Computed values

Compound & Symmetry & Case & Theory & Calculated smallest direct gap [eV] & experimental value \\
\hline
MgBr$_2$ & I$\bar{4}$2d & cell parameters taken from MgCl$_2$ & HISS & 5.977 & unstrained MgBr2 (P-3m1): band gap = 8.2 eV \\
ZnIn$_2$SiN$_4$ & I$\bar{4}$2m & cell parameters taken from ZnIn$_2$GeN$_4$ & SOGGA & 0.883 & - \\